| compound | symmetry | system | functional | remark | top zone-centre optical mode [cm-1] |
|---|---|---|---|---|---|
| LiCuC2 | P4/mmm | - | HSE06 | without LO-TO splitting | 2057 |
| K2Pb2S3 | C2/m | - | LC-ωPBE | without LO-TO splitting | 291 |
| AuGeAs2 | C2/m | under biaxial strain of +3% in the (100) plane, other dimensions fixed | MACE-MPA-0 (machine-learned potential) | without LO-TO splitting | 214 |
| TaAu | P4/nmm | +1.2% uniaxial strain parallel to [100] | EAM (force field) | without LO-TO splitting | 137 |